Simulation summary

## Al4Te3SeAt4 [P1], at 2 GPa
DFT-LDA results
calculated bandgap: 0.93 eV